A (101)-oriented surface of lithium yttrium sulfide (LiYS2) (I41/amd) (9.7-Å-thick slab) was studied in HSE06, where its average nearest-neighbor distance equals 2.557 Å, its film thickness measured between the outermost atomic centers equals 8.431 Å and its shortest nearest-neighbor distance equals 2.437 Å. Within rev-vdW-DF2, Cs2Rb2K4PdPt3Te8 (P1) (remark: doubtful) is found to have an effective mass of electrons of 0.47 m_e. Ir(Zr)⁰ in intermetallic Zr3IrGa5 (P31m) (27-atom cell, μ_i = μ_i(pure element)) was studied in r2SCAN, where its formation energy E_f equals 2.43 eV. Within r2SCAN, a (100)-oriented surface of intermetallic Mg4LaIr2 (P42/mnm) (4.2-Å-thick slab) is found to have an average nearest-neighbor distance of 2.629 Å, a film thickness measured between the outermost atomic centers of 4.360 Å and a shortest nearest-neighbor distance of 2.568 Å.